First-principles data

r2SCAN+rVV10 run on α-cristobalite SiO2(101) with 4.9 single silanols per nm², band of the bend of OH bonded to Si (mixed with the rock of CH3 bonded to N; antisymmetric N-C stretch of CH3 bonded to N; the higher in wavenumber of 2 such; one mode per cell) at the reacting site after the step O-SiMe3* + ZrCp(NMe2)3 → O-Zr(C5H5)(NMe2)2* + SiMe3(NMe2) (earlier: SiMe3(NMe2) binds at O-H and loses NMe2 as HNMe2), 1.6 nm² cell (remark: not checked against measurements; the product may have lower forms) finished: infrared intensity per cell for polarization perpendicular to the surface = 56 km/mol
GGA-PBEsol run on bare Ir(111), band of the bend of CH bonded to two C and Co (mixed with the C-C stretch of CH bonded to two C and Co; the 3rd highest in wavenumber of 6 such; 2 modes per cell) at the reacting site after the step CoCp(CO)2 → Co(C5H5)(CO)* + CO*, 1.0 nm² cell (remark: not checked against measurements; the product may have lower forms) finished: infrared intensity per cell for polarization perpendicular to the surface = 0.8 km/mol
GGA-PBEsol run on amorphous InGaZnO4 with 6.9 OH per nm², band of the Ga-O stretch of OH bonded to Ga (one mode per cell) at the reacting site after the step O-H* + SiMe3(NMe2) → O-SiMe3* + HNMe2, 1.2 nm² cell (remark: not checked against measurements; one small patch, and a learned potential made the glass; the product may have lower forms) finished: infrared intensity per cell for polarization perpendicular to the surface = 7.0 km/mol
rev-vdW-DF2 run on Cu(100) (clean), band of the rock of CH3 bonded to N (the highest in wavenumber of 4 such; one mode per cell) at the reacting site after the step SiMe3(NMe2) → SiMe3* + NMe2*, 1.0 nm² cell (remark: not checked against measurements; the product may have lower forms) finished: infrared intensity per cell for polarization perpendicular to the surface = 1.3 km/mol
rev-vdW-DF2 run on (0001)-oriented α-Al2O3 with a hydroxylated surface (15.3 bridging OH sites/nm²), band of the antisymmetric Al-O stretch of O bonded to three Al (one mode per cell) at the reacting site after the step O-SiMe3* + Al2Me6 → O-Al2Me5* + SiMe4 (earlier: SiMe3(NMe2) binds at O-H and loses NMe2 as HNMe2), 1.4 nm² cell (remark: not checked against measurements; the product may have lower forms) finished: infrared intensity per cell for polarization perpendicular to the surface = 31 km/mol
r2SCAN+rVV10 run on amorphous HfO2 with 6.7 OH per nm², band of the bend of OH bonded to two Hf (the 3rd highest in wavenumber of 3 such; one mode per cell) at the reacting site before the step O-H* + SiMe3(NMe2) → O-SiMe3* + HNMe2, 1.2 nm² cell (remark: not checked against measurements; one small patch, and a learned potential made the glass) finished: infrared intensity per cell for polarization perpendicular to the surface = 27 km/mol
r2SCAN+rVV10 run on (OH + H)/Si(100)-(2×1) with one pair on every dimer and all pairs oriented alike along the row, band of the symmetric Si-C stretch of CH3 bonded to Si (mixed with the symmetric Si-O stretch of O bonded to two Si; one mode per cell) at the reacting site after the step O-H* + SiMe3(NMe2) → O-SiMe3* + HNMe2, 1.2 nm² cell (remark: not checked against measurements; the product may have lower forms) finished: infrared intensity per cell for polarization perpendicular to the surface = 0.7 km/mol
GGA-PBEsol run on β-Si3N4(0001) with 6.0 Cl and 6.0 NH per nm², band of the antisymmetric Si-N stretch of NH bonded to two Si (mixed with the bend of NH bonded to two Si; 9 modes per cell), 1.5 nm² cell (remark: not checked against measurements; rough, from few k-points) finished: absolute IR intensity A per cell (E ∥ surface, both directions summed) = 2900 km/mol
GGA-PBEsol run on Mo(110) (clean), band of the rock of CH3 bonded to N (the 2nd highest in wavenumber of 4 such; one mode per cell) at the reacting site before the step NMe2* → MeN=CH2* + H* (earlier: NMe2 is adsorbed alone), 1.1 nm² cell (remark: not checked against measurements) finished: infrared intensity per cell for polarization perpendicular to the surface = 0.0 km/mol
rev-vdW-DF2 run on zinc-blende ZnS(110) slab bearing two intact H2S, one SH and one H for every three surface Zn atoms, band of the scissor of SH2 bonded to Zn (the lower in wavenumber of 2 such; one mode per cell) at the reacting site after the step S-H* + SiMe3(NMe2) → S-SiMe3* + HNMe2, 1.2 nm² cell (remark: not checked against measurements; the product may have lower forms) finished: infrared intensity per cell for polarization perpendicular to the surface = 0.2 km/mol
GGA-PBEsol run on (SH + H)/Ge(100)-(2×1) with one pair on every dimer and all pairs oriented alike along the row, band of the Hf-Cl stretch of Cl bonded to Hf (the lower in wavenumber of 2 such; one mode per cell) at the reacting site after the step S-H* + HfCl4 → S-HfCl3* + HCl, 1.3 nm² cell (remark: not checked against measurements; the product may have lower forms) finished: infrared intensity per cell for polarization perpendicular to the surface = 0.6 km/mol
GGA-PBEsol run on hydroxylated monoclinic ZrO2(-111), with 4.5 bridging OH per nm², band of the Hf-Cl stretch of Cl bonded to Hf (mixed with the antisymmetric Zr-O stretch of O bonded to Hf and two Zr; one mode per cell) at the reacting site after the step O-H* + HfCl4 → O-HfCl3* + HCl, 1.3 nm² cell (remark: not checked against measurements; the product may have lower forms; less sure, as it couples to atoms that were held; rough, from few k-points) finished: absolute IR intensity A per cell (E ∥ surface, both directions summed) = 61 km/mol
r2SCAN+rVV10 run on p(2×2)-O on Ru(0001) at a quarter monolayer in hcp hollows, band of the C-H stretch of CH3 bonded to three Ru (the lower in wavenumber of 2 such; one mode per cell) at the reacting site after the step AlMe3 → AlMe2* + Me*, 1.0 nm² cell (remark: not checked against measurements; the product may have lower forms) finished: infrared intensity per cell for polarization perpendicular to the surface = 0.0 km/mol
GGA-PBEsol run on hydroxylated hexagonal La2O3(0001), with 10.0 OH per nm², band of the O-H stretch of weakly hydrogen-bonded OH bonded to three La (the higher in wavenumber of 2 such; 2 modes per cell) at the reacting site before the step O-H* + HfCl4 → O-HfCl3* + HCl, 1.2 nm² cell (remark: not checked against measurements; one of several forms of this termination; rough, from few k-points) finished: absolute IR intensity A per cell (E ∥ surface, both directions summed) = 460 km/mol